Crystal, Symmetry, System, Functional, Remark, Result
δ3-MoN, -, "W-for-Mo substitution (site 2 of 2), 1 of 16 replaced", r²SCAN, -, substitution energy 0.4 eV
Ta3NbC4, P-6m2, "Cl substituting for C (next to 5 Ta), 1 in 16", DFT-LDA, doubtful: it includes the strain energy of another functional's geometry, substitution energy 2.6 eV
stishovite (SiO2), P42/mnm, "neutral O interstitial, 24-atom cell, O-rich", MACE-MPA-0 (machine-learned potential), -, formation energy 5.4 eV
Li2ZnSi2O6, P2, -, PBE+D3, -, volume 13 Å³/atom
cubic perovskite CsCaF₃, -, "neutral Ca-site vacancy, 35-atom supercell", GGA-PBEsol, -, net spin moment of the cell 2 μB; largest spin moment on one atom 0.206 μB
Pd1 S1 Se1, "P2₁/c, no. 14", "neutral Se-site vacancy, 24-atom supercell", GGA-PBEsol, -, mean outward shift of the defect site's first shell of neighbours -0.171 Å; largest shift of a host atom 0.535 Å
Al3 Ga1 P4, "Cm, no. 8", -, GGA-PBEsol, -, lattice constant a 14.32 Å; lattice constant b 3.857 Å; lattice constant c 6.673 Å
Ni3Sn-type LaAl₃, -, -, GGA-PBE, -, volume 22 Å³/atom
Ge5 Si2 Sn1, "P3m1, no. 156", "Sb-for-Sn substitution, 1 of 4 replaced", AM05, doubtful, density of states within about 0.4 eV of the Fermi level 0.129 states/eV per atom
Li2TaNbO6, R3, -, GGA-PBEsol, -, volume 11 Å³/atom
N2 O1 Si2, -, "(110) slab, thickness ≈ 14 Å, Sb substituted for the outermost N", PBEsol+D3, -, ionization energy 4.8 eV
La1 Mn2 Si2, "I4/mmm, no. 139", "(101)-oriented surface, thickness t = 11.3 Å", revPBE, -, density of states within about 0.2 eV of the Fermi level 0.759 states/eV per atom; spin polarisation near the Fermi level -18.28 %; largest spin moment on one atom 2.995 μB
Mo1 N2 W1, "P3m1, no. 156", "S-for-N substitution (site 2 of 4), 1 of 16 replaced", GGA-PBEsol, doubtful: it includes the strain energy of another functional's geometry, substitution energy 2.4 eV
Al3 C4 Si2 Ti3, "P3m1, no. 156", -, GGA-PBEsol, -, lattice constant a 3.042 Å; lattice constant c 17.63 Å
Ge1 Te1, "Ibam, no. 72", "nanosheet, 2 layers thick", rev-vdW-DF2, -, ionization energy 4.9 eV
Al1 Ga5 P6, "Cm, no. 8", "(010)-oriented surface, thickness t = 17.3 Å", GGA-PBE, -, electron affinity 4.3 eV
L12 TiPt₃, -, "(111)-oriented surface, thickness t = 9.0 Å", r²SCAN, -, surface energy 1.9 J/m2
Mo3 Se2 Te6 W1, "P3m1, no. 156", "Sc-for-W substitution, 1 of 4 replaced", rVV10, doubtful, net spin moment of the cell 0.333 μB; largest spin moment on one atom 0.058 μB
GaAl5N6, Cm, "neutral Al interstitial, 36-atom cell, from the pure elements", r2SCAN+D3(BJ), doubtful: it includes the strain energy of another functional's geometry, formation energy 7.9 eV
C1 Si3, "P3m1, no. 156", "neutral Si-site vacancy (next to 1 C), 36-atom supercell", r2SCAN+D4, -, density of states within about 0.4 eV of the Fermi level 0.109 states/eV per atom
Sb2 Te3, "R3̄m, no. 166", "nanosheet, 3 layers thick", DFT-LDA, -, cleavage energy 0.3 J/m2
Al1 B1 Sb2, "R3m, no. 160", "(112̄0)-oriented surface, thickness t = 4.0 Å", DFT-LDA, -, theoretical smallest direct gap 1.152 eV
Nb1 Se2 Te2 W1, "P3m1, no. 156", "neutral Nb-on-Te antisite defect (next to 3 Nb), 24-atom supercell", vdW-DF2, -, density of states within about 0.4 eV of the Fermi level 0.309 states/eV per atom
Ag1 Ru1, "P6̄m2, no. 187", "(112̄0)-oriented surface, thickness t = 4.0 Å", GGA-PBE, -, surface energy 1.5 J/m2